triclinic Sr$_{4}$Ce$_{4}$O$_{11}$(O$_{2}$) [P1, no. 1] by hybrid DFT (HSE06) => calculated band gap 3.79 eV
Ca2SiSe4 [Fd-3m] by DD-r²SCANH with spin-orbit coupling => calculated band gap 1.20 eV
orthorhombic RbScF$_{4}$ [Cmcm, no. 63] by DFT (r2SCAN) => calculated band gap 6.91 eV
wurtzite germanium carbide [P6$_{3}$mc, no. 186] by hybrid DFT (HSE06) => calculated band gap 3.26 eV
CaTa2O6 [Pnma] by DFT (r2SCAN) => calculated band gap 4.09 eV [observed: CaTa2O6 (phase not stated): band gap = 4.0 eV]
trigonal CuAlHf$_{2}$N$_{4}$ [P3m1, no. 156] by hybrid DFT (HSE06) => calculated band gap 2.07 eV
ullmannite-type IrSbSe [P2$_{1}$3, no. 198] by G0W0 with spin-orbit coupling => calculated band gap 1.66 eV
hexagonal Ti$_{6}$ZnAl [P$\bar{6}$m2, no. 187] by DFT (r2SCAN) => calculated band gap 0.00 eV